Simulation summary

crystal, method, remark, singlet–triplet energy difference (singlet minus triplet) [kJ mol⁻¹]
gaseous Pt(OH)F5, r2SCAN-D4//ωB97X-D3(BJ), "the singlet is spin-contaminated, so the true gap may be twice this; strong spin-orbit coupling is left out", 12.5
gaseous Mo(CH3O)I3, PW6B95-D3(BJ)//ωB97X-D3(BJ), "the singlet is spin-contaminated, so the true gap may be twice this", 29.5